First-principles data

The reaction Si-C + CH3OH → Si-OCH3 + H-C of one molecule with one Si-C bond in hydrogenated amorphous silicon carbonitride (a-SiCN:H, 39 at.% H, Si36N22C28H54 cell) (at a typical Si–C linkage of 1.87 Å, target Si bonded to 1 N and 3 C, leaving C to 2 H and 2 Si, with Si–C–X angles of 105°, 113° and 117°) was studied in transition-state theory on r2SCAN+rVV10 (remark: not checked against measurements; the glass is a bond-switching model; no tunnelling or back reaction), where its log₁₀ A (pre-exponential factor A in s⁻¹, with zero-point correction, 900 °C) equals 11.0.
Within transition-state theory on r2SCAN+rVV10, the reaction Si-N + HF → Si-F + H-N of one molecule with one Si-N bond in amorphous Si44N62H26 (a model of SiN:H at 20 at.% H concentration) (one representative bond, d(Si–N) = 1.76 Å, forming ∠Si–N–Si = 120° and 122°, attacked Si bound to 4 N, leaving N to 3 Si) (remark: not checked against measurements; the glass is a bond-switching model; the highest of 2 saddles; rough, as the saddle's unstable mode wasn't resolved; the attacked bond doesn't fully break; a higher saddle may lie on the way; no tunnelling or back reaction) is found to have a log₁₀ A (pre-exponential factor A in s⁻¹, with zero-point correction, 25 °C) of 11.9, a common logarithm of the rate constant in s⁻¹ at T = 400 °C, given a molecule neighboring the bond of 5.0, a decadic logarithm of the rate in s⁻¹, normalised per bond, with the dissolved molecules in equilibrium with 1 bar of gas at 400 °C of 0.3, a log₁₀ A (pre-exponential factor A in s⁻¹, with zero-point correction, 400 °C) of 12.2, a common logarithm of the rate constant in s⁻¹ at T = 900 °C, given a molecule neighboring the bond of 8.2 and a decadic logarithm of the rate in s⁻¹, normalised per bond, with the dissolved molecules in equilibrium with 1 bar of gas at 900 °C of 2.3.
Within transition-state theory on r2SCAN+rVV10, the reaction P=O + NH3 → P(NH2)-OH of one molecule with one P=O bond in phosphorus-doped oxide (PSG) with 1 P per 8 Si (Si32P4O74 cell) (at one 1.45 Å bond picked as typical, with the attacked P bonded to 4 O, and the double bond's O to 1 P) (remark: not checked against measurements; the glass is a bond-switching model; no tunnelling or back reaction) is found to have a log₁₀ A (pre-exponential factor A in s⁻¹, with zero-point correction, 900 °C) of 10.9.
Within transition-state theory on r2SCAN+rVV10, the reaction Si-CH3 + H2 → Si-H + CH4 of one molecule with one Si-CH3 bond in p-OSG (SiCOH) with 2 CH3 per 3 Si (cell composition Si27C18O45H54) (scission of one 1.84 Å bond chosen for its low-lying transition state, with 3 O and 1 C around the attacked silicon and 3 H and 1 Si around the leaving carbon, whose other bonds lie 110°, 111° and 111° from it) (remark: not checked against measurements; the glass is a bond-switching model; other bonds change too; no tunnelling or back reaction) is found to have a log₁₀ A (pre-exponential factor A in s⁻¹, with zero-point correction, 900 °C) of 8.1.
The reaction Si-O + HBr → Si-Br + H-O of one molecule with one Si-O bond in Si32C16O48H32 model of organosilicate glass (SiCOH) in which one bridge in four is CH2 (scission of a representative 1.62 Å bond, with 4 O around the attacked silicon and 2 Si subtending 144° at the leaving oxygen) was studied in transition-state theory on r2SCAN+rVV10 (remark: not checked against measurements; the glass is a bond-switching model; the attacked bond doesn't fully break; no tunnelling or back reaction), where its log₁₀ A (pre-exponential factor A in s⁻¹, with zero-point correction, 25 °C) equals 11.2, its common logarithm of the rate constant in s⁻¹ at T = 400 °C, given a molecule neighboring the bond equals 2.7, its decadic logarithm of the rate in s⁻¹, normalised per bond, with the dissolved molecules in equilibrium with 1 bar of gas at 400 °C equals -6.6, its log₁₀ A (pre-exponential factor A in s⁻¹, with zero-point correction, 400 °C) equals 11.9, its common logarithm of the rate constant in s⁻¹ at T = 900 °C, given a molecule neighboring the bond equals 6.8 and its decadic logarithm of the rate in s⁻¹, normalised per bond, with the dissolved molecules in equilibrium with 1 bar of gas at 900 °C equals -1.3.
The reaction Si-Si + NH3 → Si-NH2 + H-Si of one molecule with one Si-Si bond in non-crystalline SiC hydrogenated to 42 at.% H (cell formula Si40C44H60) (attack on one representative Si center with 1 H, 2 C and 1 Si neighbors, breaking its 2.21 Å bond to Si with 3 C and 1 Si neighbors at 88°, 100° and 115° to that bond) was studied in transition-state theory on r2SCAN+rVV10 (remark: not checked against measurements; the glass is a bond-switching model; other bonds change too; the attacked bond doesn't fully break; no tunnelling or back reaction), where its log₁₀ A (pre-exponential factor A in s⁻¹, with zero-point correction, 900 °C) equals 11.8.
The reaction Si-O + H2 → Si-H + H-O of one molecule with one Si-O bond in amorphous Si2N2O (at one 1.64 Å bond picked for a low transition state, with the attacked Si bonded to 1 O and 3 N, and the leaving O to 2 Si at an angle of 115° to the bond) was studied in transition-state theory on r2SCAN+rVV10 (remark: not checked against measurements; a learned potential made the glass; the attacked bond doesn't fully break; no tunnelling or back reaction), where its log₁₀ A (pre-exponential factor A in s⁻¹, with zero-point correction, 900 °C) equals 12.0.
The reaction Si-OH + NH3 → Si-NH2 + H2O of one molecule with one Si-OH bond in SiO2 glass with six Si atoms per OH group (represented by Si36O75H6) (at one 1.61 Å bond selected for a low transition-state energy, attacked Si coordinated by 4 O, leaving O by 1 H and 1 Si, Si–O–H angle 131°) was studied in transition-state theory on r2SCAN+rVV10 (remark: not checked against measurements; the glass is a bond-switching model; other bonds change too; the highest of 2 saddles; no tunnelling or back reaction), where its log₁₀ A (pre-exponential factor A in s⁻¹, with zero-point correction, 25 °C) equals 12.0, its common logarithm of the rate constant in s⁻¹ at T = 400 °C, given a molecule neighboring the bond equals 2.5, its decadic logarithm of the rate in s⁻¹, normalised per bond, with the dissolved molecules in equilibrium with 1 bar of gas at 400 °C equals -2.0, its log₁₀ A (pre-exponential factor A in s⁻¹, with zero-point correction, 400 °C) equals 11.3, its common logarithm of the rate constant in s⁻¹ at T = 900 °C, given a molecule neighboring the bond equals 6.0 and its decadic logarithm of the rate in s⁻¹, normalised per bond, with the dissolved molecules in equilibrium with 1 bar of gas at 900 °C equals 0.8.